Computed values

## Sc2InGaO6 (R-3), R-3 order with 100% unlike pairs
MACE-MPA-0 (machine-learned potential) results
vt (polycrystal): 3.640 km/s
elastic Debye temperature θD: 532.8 K

## Ga4Te2SeS, 2D sheet, uniaxial ε = -2% along the shortest lattice translation
HSE06@PBE results
remark: doubtful
valence band maximum below the vacuum level: 5.72 eV

## NbK6PSe8 (No. 146), constrained to the K6NbSbSe8 lattice
DFT-PBEsol results
computed E_gap: 1.85 eV

## TiO2 (titania) (No. 227), biaxial ε∥ = -1.2%, (001) plane
DFT-PBE results
remark: doubtful
reciprocal of the direction-averaged inverse hole effective mass: 1.305 m₀
measured: unstrained TiO2 (anatase, I41/amd): hole mass 0.8 m_e

## Si2GeSn (P-6m2), +2.4% biaxial strain in the (0001) plane
optB88-vdW results
density of states within about 0.2 eV of the Fermi energy: 0.114 states/eV per atom

## Pb2Cs2Br3I3 (No. 65)
SevenNet-0 (machine-learned potential) results
K0: 18 GPa

## FeRuTa2 (No. 123)
DFT-r2SCAN results
density of states within about 0.2 eV of the Fermi energy: 0.560 states/eV per atom
average band velocity magnitude at EF: 3.991 10⁵ m/s
spin polarization near EF: 38.89 %
largest atomic spin magnetic moment: 1.870 μ_B

## Al4CoRh2Ru (No. 99)
DFT-PBEsol results
density of states within about 0.2 eV of the Fermi energy: 0.303 states/eV per atom

## Ga3Mn5 (No. 193)
WC results
density of states within about 0.4 eV of the Fermi energy: 0.783 states/eV per atom
spin polarization near EF: -18.62 %
largest atomic spin magnetic moment: 3.196 μ_B

## MgKSb (No. 129), biaxial ε∥ = -1.5%, (110) plane
DFT (LDA) results
me*: 0.27 m₀

## AlIn2P2As (No. 44)
DFT-PBEsol results
computed smallest valence-to-conduction band gap at the same k-point: 0.985 eV

## Ag4I3Cl (No. 221)
PET-MAD-S 1.6+D3(BJ) (machine-learned potential) results
remark: without LO-TO splitting
highest phonon wavenumber at q = 0 (without LO–TO splitting): 129 1/cm